Calculated properties

zircon-type TmVO4 (-1% strain applied along the [110] axis) was studied in DFT-PBE, where its maximum spin magnetic moment on a single atom equals 1.854 μ_B, its strain energy per atom equals 0.320 meV/atom and its uniaxial normal stress (compression negative) equals -0.668 GPa.
Mg2AgSn2 (space group I41/amd) was studied in DFT-PBEsol, where its density equals 5.672 g/cc, its mean NN distance equals 2.812 angstrom, its lattice parameter a equals 4.691 angstrom, its lattice parameter c equals 20.96 angstrom and its avg. NN distance at the Mg site (12 neighbors) equals 3.209 angstrom.